DFT results

- Sr2InSn (space group P2_1/m, monoclinic): r2SCAN avg. Bader vol. (Sr) 23.2 Å3, avg. Bader vol. (In) 46.1 Å3, avg. Bader vol. (Sn) 49.9 Å3
- Y4ZrSb5 (space group I4/mmm, tetragonal): r2SCAN+rVV10 avg. Bader vol. (Y) 16.5 Å3, avg. Bader vol. (Zr) 17.5 Å3, avg. Bader vol. (Sb) 40.1 Å3
- Cs2BaHgSb2 (space group Pmc2_1, orthorhombic): r2SCAN+rVV10 avg. Bader vol. (Cs) 39.8 Å3, avg. Bader vol. (Ba) 30.4 Å3, avg. Bader vol. (Hg) 34.0 Å3, avg. Bader vol. (Sb) 49.6 Å3
- Y2CuGe3 (space group Pmm2, orthorhombic): r2SCAN avg. Bader vol. (Y) 16.3 Å3, avg. Bader vol. (Cu) 18.1 Å3, avg. Bader vol. (Ge) 23.1 Å3
- Nb2Se9 (space group C2/c, monoclinic): r2SCAN+rVV10 avg. Bader vol. (Nb) 13.0 Å3, avg. Bader vol. (Se) 28.5 Å3
- VNi6Cu2 (space group P-62m, hexagonal): r2SCAN avg. Bader vol. (V) 9.0 Å3, avg. Bader vol. (Ni) 11.3 Å3, avg. Bader vol. (Cu) 11.0 Å3
- MnRhPtCu (space group Pmmm, orthorhombic): r2SCAN avg. Bader vol. (Mn) 9.9 Å3, avg. Bader vol. (Rh) 15.8 Å3, avg. Bader vol. (Pt) 18.1 Å3, avg. Bader vol. (Cu) 10.8 Å3
- C8H6Cl2HgN4 (space group P2/c, monoclinic): r2SCAN+rVV10 avg. Bader vol. (Hg) 19.1 Å3, avg. Bader vol. (C) 8.9 Å3, avg. Bader vol. (N) 15.0 Å3, avg. Bader vol. (H) 5.7 Å3, avg. Bader vol. (Cl) 29.7 Å3
- Ba2AgZrS5 (space group Cmc2_1, orthorhombic): r2SCAN+rVV10 avg. Bader vol. (Ag) 20.6 Å3, avg. Bader vol. (Ba) 25.3 Å3, avg. Bader vol. (Zr) 12.9 Å3, avg. Bader vol. (S) 28.1 Å3
- Ni3Ir7 (space group C2/m): r2SCAN avg. Bader vol. (Ni) 9.6 Å3, avg. Bader vol. (Ir) 14.9 Å3
- Ag5Zn2Sn (space group Immm, orthorhombic): r2SCAN avg. Bader vol. (Ag) 18.0 Å3, avg. Bader vol. (Zn) 14.2 Å3, avg. Bader vol. (Sn) 23.1 Å3
- In2Te3 (space group P2_1/c, monoclinic): r2SCAN+rVV10 avg. Bader vol. (In) 24.2 Å3, avg. Bader vol. (Te) 44.8 Å3
- Ca5As3H (space group P6_3/mcm, hexagonal): r2SCAN avg. Bader vol. (Ca) 14.5 Å3, avg. Bader vol. (As) 39.5 Å3, avg. Bader vol. (H) 14.3 Å3
- YPd4Ge (space group Pmma, orthorhombic): r2SCAN avg. Bader vol. (Y) 15.1 Å3, avg. Bader vol. (Pd) 18.7 Å3, avg. Bader vol. (Ge) 13.7 Å3
- Cs3GeS3 (space group C2/m, monoclinic): r2SCAN+rVV10 avg. Bader vol. (Cs) 38.4 Å3, avg. Bader vol. (Ge) 15.4 Å3, avg. Bader vol. (S) 36.2 Å3
- V5S6 (space group P-31c): r2SCAN avg. Bader vol. (V) 10.0 Å3, avg. Bader vol. (S) 21.6 Å3
- Na2InCrF8 (space group Cmmm, orthorhombic): r2SCAN+U avg. Bader vol. (Na) 7.8 Å3, avg. Bader vol. (In) 11.9 Å3, avg. Bader vol. (Cr) 7.7 Å3, avg. Bader vol. (F) 15.6 Å3
- CuSO4·5H2O (space group P-1, triclinic): r2SCAN+U+rVV10 avg. Bader vol. (Cu) 9.2 Å3, avg. Bader vol. (H) 1.6 Å3, avg. Bader vol. (S) 3.6 Å3, avg. Bader vol. (O) 16.0 Å3
- La4Ir8P7 (space group P2_1/m, monoclinic): r2SCAN avg. Bader vol. (La) 19.4 Å3, avg. Bader vol. (Ir) 19.3 Å3, avg. Bader vol. (P) 15.2 Å3
- Sr11P10 (space group I4/mmm, tetragonal): r2SCAN+rVV10 avg. Bader vol. (Sr) 19.7 Å3, avg. Bader vol. (P) 33.6 Å3
- Ba2Al6O11 (space group Pnnm, orthorhombic): r2SCAN avg. Bader vol. (Ba) 23.9 Å3, avg. Bader vol. (Al) 3.4 Å3, avg. Bader vol. (O) 15.4 Å3
- Cu3SbSe4 (space group Pmn2_1, orthorhombic): r2SCAN avg. Bader vol. (Cu) 15.1 Å3, avg. Bader vol. (Sb) 24.1 Å3, avg. Bader vol. (Se) 27.8 Å3
- C12H8N2O6S (space group P2_1, monoclinic): r2SCAN+rVV10 avg. Bader vol. (C) 10.7 Å3, avg. Bader vol. (H) 5.9 Å3, avg. Bader vol. (O) 16.8 Å3, avg. Bader vol. (N) 6.7 Å3, avg. Bader vol. (S) 6.8 Å3
- TiPd2Au3 (space group P2_1/m, monoclinic): r2SCAN avg. Bader vol. (Ti) 9.7 Å3, avg. Bader vol. (Pd) 16.3 Å3, avg. Bader vol. (Au) 18.2 Å3
- HgBeS2 (space group Cm, monoclinic): r2SCAN avg. Bader vol. (Hg) 22.9 Å3, avg. Bader vol. (Be) 2.1 Å3, avg. Bader vol. (S) 26.1 Å3
- Fr5AgBi2 (space group R-3m): r2SCAN+rVV10 avg. Bader vol. (Fr) 46.8 Å3, avg. Bader vol. (Ag) 34.7 Å3, avg. Bader vol. (Bi) 61.5 Å3
- RbPtPaSe3 (space group Cmcm): r2SCAN+rVV10 avg. Bader vol. (Rb) 26.4 Å3, avg. Bader vol. (Pt) 22.9 Å3, avg. Bader vol. (Pa) 19.5 Å3, avg. Bader vol. (Se) 30.3 Å3
- Fr2(O2)F6 (space group P1, triclinic): r2SCAN avg. Bader vol. (Fr) 40.6 Å3, avg. Bader vol. (O) 10.4 Å3, avg. Bader vol. (F) 16.3 Å3
- LaScRuSi2 (space group I-4m2, tetragonal): r2SCAN avg. Bader vol. (La) 21.4 Å3, avg. Bader vol. (Sc) 10.8 Å3, avg. Bader vol. (Ru) 23.2 Å3, avg. Bader vol. (Si) 21.1 Å3
- C12H18Br2N2O2 (space group P-1, triclinic): r2SCAN+rVV10 avg. Bader vol. (C) 10.3 Å3, avg. Bader vol. (H) 4.9 Å3, avg. Bader vol. (O) 21.1 Å3, avg. Bader vol. (N) 11.0 Å3, avg. Bader vol. (Br) 40.8 Å3
- LaPd9Bi2 (space group P4/mmm): r2SCAN avg. Bader vol. (La) 17.9 Å3, avg. Bader vol. (Pd) 17.3 Å3, avg. Bader vol. (Bi) 19.0 Å3
- BaRhGe3 (space group I4mm): r2SCAN avg. Bader vol. (Ba) 24.1 Å3, avg. Bader vol. (Rh) 21.2 Å3, avg. Bader vol. (Ge) 20.3 Å3